DFT results

tetragonal (P42/nmc) Hf₀.₅Zr₀.₅O₂ co-doped with 3.12 at.% Sr and 3.12 at.% W (cation basis), stress-free, one quasi-random Hf15Zr15SrWO64 cell by LDA (remark: not checked against measurements) → tr(ε_∞)/3 5.41
Hf1 O4 Zr1 (Pc, No. 7), complex formed by an yttrium atom occupying a hafnium lattice site and a tungsten atom occupying a hafnium lattice site (YHf–WHf), polar orthorhombic phase, Hf and Zr in alternate (001) planes, charge -1, spin 1, about C1 symmetry, nucleus: W with 7 O at 2.03 to 2.29 Å, part of the defect and with the most spin by DD-PBE0 on HSE06 geometries → integrated spin magnetization in the atom's Voronoi volume 1.501 electrons